Simulation summary

- B2 CoAl (Pm-3m), Zn substituting for Co, 1 in 16: MN15-L electronic DOS in a window of about ±0.4 eV centered on the Fermi energy 0.466 states/eV per atom
- LaIrNi2 (R3m), (11-20) surface, 4.2 Å film: HSE06 (remark: doubtful) electron work function 3.93 eV
- lithium hexafluoroplumbate (Li₂PbF₆) (P-31m, trigonal), (11-20) face, 7.6 Å film: HISS calculated band gap 2.98 eV
- HfNi2Si2 (I4/mmm), Cd substituting for Ni, 1 in 10: MACE-MPA-0 (machine-learned potential) energy of substitution 2.79 eV
- CoPt₃ (Pm-3m, cubic), point defect Ge_{Pt}, 1 in 24: PBEsol+DMFT largest long-lived d-shell local moment in the paramagnetic state 1.645 μB, maximum equal-time d-shell moment 1.923 μB
- stannite-type CZTSe, point defect Bi_{Se}, 1 in 16: LDA (remark: doubtful: it includes the strain energy of another functional's geometry) energy of substitution 1.59 eV
- Ca₂Ag (P-62m, hexagonal): HSE06 (remark: doubtful) electronic DOS in a window of about ±0.2 eV centered on the Fermi energy 0.477 states/eV per atom
- Pt₂Ni₈Ga (C2/m, monoclinic), (001) face, 10.9 Å film: r2SCAN electron work function 4.68 eV